First-principles data

At the r²SCAN on r²SCAN+rVV10 geometries level, an unsupported 8-cation-layer (011) slab cleaved from ferroelectric o-HfO2 (Pca21) (spontaneous polarization along c, positive termination gains 1 F⁻ and negative termination gains 1 H⁺, both per 37 Å²) (remark: not checked against measurements; the bare film is only metastable) shows a HF adsorption energy per pair of charges placed on the faces, relative to the clean slab (negative if exothermic) of -3.595 eV.
At the PBEsol on r²SCAN+rVV10 geometries level, an unsupported 6-cation-layer (100) slab cleaved from ferroelectric o-Hf0.5Zr0.5O2 (Pca21) (polarization along c, alternating Hf/Zr cation planes, 26 Å² surface cell with 1 O added per face in a peroxo configuration) (remark: not checked against measurements; the bare film is only metastable) shows a ΔE per O added as peroxide (from bare film + O2, ΔE < 0 favourable) of -0.081 eV.
At the LDA on r²SCAN+rVV10 geometries level, a free-standing (101) film of 8 cation layers cut from polar orthorhombic (Pca21) ZrO2 (polar axis c, at -1.5% biaxial strain, with 1 × (OH⁻ added on the positive face and H⁺ added on the negative face) per 36 Å² cell) (remark: not checked against measurements; the bare film is only metastable) shows a H2O adsorption energy per pair of charges placed on the faces, relative to the clean slab (negative if exothermic) of -3.735 eV.
At the r²SCAN+rVV10 level, a (0001)-cut slab of B4 (wurtzite, P63mc) ZnO with 6 cationic layers and vacuum on both sides (2 by 2 cell, the positive face taking up 2 F⁻ and the negative face the same number of H⁺ for every 36 Å²) (remark: not checked against measurements; the bare film is only metastable) shows a HF adsorption energy per pair of charges placed on the faces, relative to the clean slab (negative if exothermic) of -3.467 eV.